Q: What does r2SCAN+rVV10 give for ilmenite-type CuO3V (R-3)?
A: The V/N is 9.8 Å3/atom.

Task: estimate the r2SCAN meta-GGA result for Y10Hf13N24 (P-3m1).
Answer: net magnetic moment μ 0.00 Bohr magnetons per atom

Task: estimate the HSE06 hybrid DFT result for Li15Mg3N7 (P3m1).
Answer: calculated minimum direct band gap 2.69 eV

Q: What does r2SCAN meta-GGA give for the monoclinic Hf5N10Y4(20-3) surface (Cm)?
A: The surface energy per unit area is 1.41 J/m².

Task: estimate the r2SCAN+rVV10 result for Y5ZnSb3 (P63/mcm).
Answer: volumetric mass density 6.34 g/cm³, energy relative to competing phases 61 meV/atom, crystal binding energy relative to isolated atoms 4.53 eV/atom and electronic DOS g(E_F) 0.74 per eV per atom

Q: What does r2SCAN meta-GGA give for Cu3WSbSe3 (R3m)?
A: The shear modulus is 25 GPa and the Young's modulus of elasticity is 63 GPa.

Task: estimate the r2SCAN+rVV10 result for monoclinic Hg7LiMg7S8Se8Tc (Pm).
Answer: V/N 25.1 Å3/atom

Task: estimate the r2SCAN meta-GGA result for monoclinic Ac4InLaNi2Pd2 (P2/m).
Answer: net magnetic moment μ 0.00 Bohr magnetons per atom